First-principles data

Formula & Symmetry & System & Functional & Remark & Result \\
\hline
α-cristobalite SiO2(101) with a single-silanol density of 4.9 nm⁻² & - & band of the bend of OH bonded to Ru and Si (one mode per cell) at the reacting site before the step O-Ru(C5H5)* + H2O → O-Ru(OH)* + CpH (earlier: RuCp2 binds at O-H and loses Cp as CpH), in-plane cell area of 1.6 nm² & rev-vdW-DF2 & such values missed their lab check in r2SCAN+rVV10 & harmonic frequency 955 1/cm \\
Mo(N(CH3)2)4* → Mo(CH3NCH2)(N(CH3)2)3* + H* on Mo(110) with 9.1 CO nm⁻² preadsorbed & - & in-plane cell area 1.75 nm² & r2SCAN+rVV10//rev-vdW-DF2 & the same calculation in rev-vdW-DF2 missed its lab check on clean surfaces' barriers & forward barrier E_a,fwd, referenced to the adsorbed reactant 0.31 eV \\
cubic indium(III) phosphide & F-43m & complex formed by substitutional O on the P site and substitutional Sn on the In site (OP–SnIn), q = 0, C3v & PBEsol at r2SCAN's lattice & - & average O–In bond length (3 bonds of the defect O, 64-site supercell, single k-point) 2.191 Å \\
InGaZnO4 in the amorphous phase & - & In atom (with a share of the trapped electrons; neighbours O at 2.14, 2.18, 2.30 and 2.32 Å; nearest metal Ga at 2.61 Å; 1.52 Å from the defect) at an O vacancy with one H 2.6 Å away (charge -1; as H on metal; the missing O was bonded to 1 In, 1 Ga and 1 Zn; the metals nearest to the vacant site are In at 1.5 Å, Ga at 1.6 Å, Ga at 2.6 Å, Ga at 3.5 Å and Ga at 3.6 Å) & LAK ΔSCF on r2SCAN geometries & not checked against measurements; a learned potential made the glass; the structure isn't a minimum in HSE06; metals trap two of the electrons, and in HSE06 such forms are almost never as stable as charge +1; without the cell's charged background, about 0.2 eV higher per unit of positive charge & In 3d binding energy relative to the average for indium in the defect-free film -0.45 eV \\
silicon-I & - & interstitial Pd atom (Pd_i), neutral charge state & HSE06 & - & nearest-neighbor Pd–Si distance (4 Si atoms) 2.45 Å; distance from Pd to each of its 5th through 10th closest Si neighbors 2.74 Å \\
amorphous In-Ga-Zn oxide (In:Ga:Zn = 2:1:3) & - & O atom (bonded to 2 Ga and 1 Zn; 3.94 Å from the defect) at an O vacancy holding one H (charge -1; as H on metal; the missing O was bonded to 2 In and 2 Zn; nearest metals Zn at 1.5 Å, In at 1.7 Å, Zn at 2.1 Å, In at 2.5 Å and In at 3.5 Å) & r²SCAN & such values missed their lab check; a learned potential made the glass; it may ionize in a larger cell; metals trap two of the electrons, and in HSE06 such forms are almost never as stable as charge +1 & ¹⁷O quadrupole coupling constant (C_Q) 5.35 MHz; η_Q 0.34 \\
HZO & Pc & complex formed by substitutional La on the Zr site and substitutional Y on the Zr site (LaZr–YZr), alloy with ordered site occupancies, energetically preferred defect structure taken separately for each charge & HSE06 & the pair may not be bound; its two charges lie on unlike sites or axes; not checked against measurements & (0/−2) thermodynamic transition level above the valence band edge 1.09 eV; linear pressure coefficient of ε(0/-2) − E_VBM 5 meV/GPa; pressure coefficient of the energy separation from the (0/-2) level up to the CBM 5 meV/GPa \\
CH3(ads) on CO-precovered Ir(211) with a CO areal density of 9.1 × 10^14 cm⁻² & - & in-plane cell area 1.09 nm² & optB88-vdW//rev-vdW-DF2 & the same calculation in rev-vdW-DF2 missed its lab check on clean surfaces & energy of adsorption (negative = exothermic) -1.82 eV; adsorption energy penalty vs. the clean surface (positive = weaker binding) 0.78 eV \\